Q: What does r2SCAN give for LaNiIn (space group Pnma)?
A: The 5d orbital population per La atom (occupied states) is 2.3, the occupied La 5d band center relative to the Fermi level is -2.30 eV, the 4f orbital population per La atom (occupied states) is 0.2, the occupied La 4f band center relative to the Fermi level is -1.55 eV, the 3d orbital population per Ni atom (occupied states) is 8.9 and the occupied Ni 3d band center relative to the Fermi level is -1.84 eV.

Task: estimate the r2SCAN result for Ba6Lu2Mo3O18 (space group R-3m).
Answer: 4d orbital population per Mo atom (occupied states) 3.4, band center ε_4d − E_VBM of occupied Mo states -4.20 eV, 2p orbital population per O atom (occupied states) 5.0 and band center ε_2p − E_VBM of occupied O states -2.12 eV

Task: estimate the r2SCAN result for CaGdCuSe2S (space group Cmcm, no. 63).
Answer: 5d orbital population per Gd atom (occupied states) 2.0, 4f orbital population per Gd atom (occupied states) 7.1, band center ε_4f − E_VBM of occupied Gd states -4.88 eV, 3d orbital population per Cu atom (occupied states) 9.7, band center ε_3d − E_VBM of occupied Cu states -1.98 eV and 4p orbital population per Se atom (occupied states) 4.9

Q: What does r2SCAN give for Nb3Ir (space group Pm-3n, no. 223)?
A: The 4d orbital population per Nb atom (occupied states) is 4.2, the occupied Nb 4d band center relative to the Fermi level is -2.47 eV, the 5d orbital population per Ir atom (occupied states) is 7.7 and the occupied Ir 5d band center relative to the Fermi level is -3.60 eV.

Q: What does r2SCAN give for Zr7Co3 (space group P63mc)?
A: The 4d orbital population per Zr atom (occupied states) is 3.1, the occupied Zr 4d band center relative to the Fermi level is -1.75 eV, the 3d orbital population per Co atom (occupied states) is 7.9 and the occupied Co 3d band center relative to the Fermi level is -1.96 eV.

Q: What does r2SCAN give for Rb2MnH5 (space group P4/mmm)?
A: The 4p orbital population per Rb atom (occupied states) is 6.0, the band center ε_4p − E_VBM of occupied Rb states is -12.06 eV, the 3d orbital population per Mn atom (occupied states) is 5.4, the band center ε_3d − E_VBM of occupied Mn states is -3.52 eV, the 1s orbital population per H atom (occupied states) is 1.4 and the band center ε_1s − E_VBM of occupied H states is -3.57 eV.

Task: estimate the r2SCAN result for Ti3PdO (space group Cmcm, no. 63).
Answer: 3d orbital population per Ti atom (occupied states) 2.8, occupied Ti 3d band center relative to the Fermi level -1.90 eV, 4d orbital population per Pd atom (occupied states) 9.1, occupied Pd 4d band center relative to the Fermi level -4.13 eV, 2p orbital population per O atom (occupied states) 4.9 and occupied O 2p band center relative to the Fermi level -7.74 eV

Task: estimate the r2SCAN+U result for CaMnO2 (space group P4/mmm, no. 123).
Answer: 3d orbital population per Mn atom (occupied states) 5.2, band center ε_3d − E_VBM of occupied Mn states -2.49 eV, 2p orbital population per O atom (occupied states) 5.3 and band center ε_2p − E_VBM of occupied O states -2.33 eV

Task: estimate the r2SCAN+rVV10 result for La4Sb2PSe (space group P2/m).
Answer: 5d orbital population per La atom (occupied states) 2.0, 4f orbital population per La atom (occupied states) 0.2, occupied La 4f band center relative to the Fermi level -1.98 eV, 5s orbital population per Sb atom (occupied states) 1.5, occupied Sb 5s band center relative to the Fermi level -8.96 eV and 5p orbital population per Sb atom (occupied states) 3.7

Q: What does r2SCAN give for Mn3Ti3S8 (space group R-3m, no. 166)?
A: The 3d orbital population per Mn atom (occupied states) is 5.3, the occupied Mn 3d band center relative to the Fermi level is -3.32 eV, the 3d orbital population per Ti atom (occupied states) is 2.6, the occupied Ti 3d band center relative to the Fermi level is -3.16 eV, the 3p orbital population per S atom (occupied states) is 4.9 and the occupied S 3p band center relative to the Fermi level is -3.89 eV.

Task: estimate the r2SCAN+rVV10 result for C14H13BrN2O2S (space group P-1, no. 2).
Answer: 2p orbital population per N atom (occupied states) 3.5, band center ε_2p − E_VBM of occupied N states -5.11 eV, 3p orbital population per S atom (occupied states) 1.5, band center ε_3p − E_VBM of occupied S states -7.64 eV, 4p orbital population per Br atom (occupied states) 5.0 and band center ε_4p − E_VBM of occupied Br states -2.65 eV

Task: estimate the r2SCAN result for Tl4UO2(CO3)3 (space group C2/c, no. 15).
Answer: 6s orbital population per Tl atom (occupied states) 1.9, band center ε_6s − E_VBM of occupied Tl states -2.58 eV, 6p orbital population per Tl atom (occupied states) 0.5, band center ε_6p − E_VBM of occupied Tl states -3.41 eV, 6d orbital population per U atom (occupied states) 1.7 and band center ε_6d − E_VBM of occupied U states -3.98 eV

Task: estimate the r2SCAN result for Li3HoSb2 (space group P-3m1, no. 164).
Answer: 5d orbital population per Ho atom (occupied states) 2.0, 5s orbital population per Sb atom (occupied states) 1.6, occupied Sb 5s band center relative to the Fermi level -9.55 eV, 5p orbital population per Sb atom (occupied states) 4.4 and occupied Sb 5p band center relative to the Fermi level -2.68 eV

Q: What does r2SCAN give for Ba3Pd4Sn4 (space group Immm, no. 71)?
A: The 5p orbital population per Ba atom (occupied states) is 6.0, the occupied Ba 5p band center relative to the Fermi level is -13.52 eV, the 4d orbital population per Pd atom (occupied states) is 9.4, the occupied Pd 4d band center relative to the Fermi level is -2.89 eV, the 5s orbital population per Sn atom (occupied states) is 1.6 and the occupied Sn 5s band center relative to the Fermi level is -7.14 eV.

Task: estimate the r2SCAN result for Pd6AuBi2 (space group C2/m, no. 12).
Answer: 4d orbital population per Pd atom (occupied states) 9.4, occupied Pd 4d band center relative to the Fermi level -2.57 eV, 5d orbital population per Au atom (occupied states) 9.7, occupied Au 5d band center relative to the Fermi level -4.30 eV, 6s orbital population per Bi atom (occupied states) 1.8 and occupied Bi 6s band center relative to the Fermi level -11.14 eV

Q: What does r2SCAN give for CaY2Co (space group P4/mmm, no. 123)?
A: The 4d orbital population per Y atom (occupied states) is 2.2, the occupied Y 4d band center relative to the Fermi level is -1.40 eV, the 3d orbital population per Co atom (occupied states) is 7.8 and the occupied Co 3d band center relative to the Fermi level is -1.96 eV.

Task: estimate the r2SCAN result for La2Pd3Ga4Sn (space group P-4m2, no. 115).
Answer: 4s orbital population per Ga atom (occupied states) 1.1, occupied Ga 4s band center relative to the Fermi level -6.46 eV, 4p orbital population per Ga atom (occupied states) 2.1, occupied Ga 4p band center relative to the Fermi level -2.70 eV, 5s orbital population per Sn atom (occupied states) 1.2 and occupied Sn 5s band center relative to the Fermi level -8.01 eV

Q: What does r2SCAN+rVV10 give for LaPdSb3 (space group Pbcm, no. 57)?
A: The 5d orbital population per La atom (occupied states) is 2.2, the occupied La 5d band center relative to the Fermi level is -2.69 eV, the 4f orbital population per La atom (occupied states) is 0.2, the occupied La 4f band center relative to the Fermi level is -1.54 eV, the 4d orbital population per Pd atom (occupied states) is 9.3 and the occupied Pd 4d band center relative to the Fermi level is -3.79 eV.

Q: What does r2SCAN+rVV10 give for BiIn2SnTe4 (space group P2/m, no. 10)?
A: The 5p orbital population per In atom (occupied states) is 1.5, the 5s orbital population per Sn atom (occupied states) is 1.9, the occupied Sn 5s band center relative to the Fermi level is -6.33 eV, the 5p orbital population per Sn atom (occupied states) is 2.0, the 5s orbital population per Te atom (occupied states) is 1.8 and the occupied Te 5s band center relative to the Fermi level is -11.47 eV.

Task: estimate the r2SCAN+rVV10 result for C8H6AgN3 (space group P2_1/c, no. 14).
Answer: 1s orbital population per H atom (occupied states) 0.7 and band center ε_1s − E_VBM of occupied H states -6.92 eV

Task: estimate the r2SCAN result for LaRhSbO (space group P4/nmm).
Answer: 5s orbital population per Sb atom (occupied states) 1.6, occupied Sb 5s band center relative to the Fermi level -10.41 eV, 5p orbital population per Sb atom (occupied states) 3.4, occupied Sb 5p band center relative to the Fermi level -3.83 eV, 2p orbital population per O atom (occupied states) 4.7 and occupied O 2p band center relative to the Fermi level -4.59 eV

Q: What does r2SCAN give for Y10RuAl3 (space group P6_3/mmc, no. 194)?
A: The 4d orbital population per Y atom (occupied states) is 2.0, the occupied Y 4d band center relative to the Fermi level is -1.32 eV, the 4d orbital population per Ru atom (occupied states) is 7.5, the occupied Ru 4d band center relative to the Fermi level is -2.23 eV, the 3p orbital population per Al atom (occupied states) is 2.4 and the occupied Al 3p band center relative to the Fermi level is -1.86 eV.

Task: estimate the r2SCAN+rVV10 result for C17H17BrN2 (space group P-1).
Answer: 4p orbital population per Br atom (occupied states) 5.0 and band center ε_4p − E_VBM of occupied Br states -2.96 eV

Q: What does r2SCAN give for Hf3Ti2Zn (space group Cmmm, no. 65)?
A: The 5d orbital population per Hf atom (occupied states) is 3.3, the occupied Hf 5d band center relative to the Fermi level is -1.51 eV, the 3d orbital population per Ti atom (occupied states) is 2.9, the occupied Ti 3d band center relative to the Fermi level is -1.19 eV, the 3d orbital population per Zn atom (occupied states) is 9.9 and the occupied Zn 3d band center relative to the Fermi level is -6.96 eV.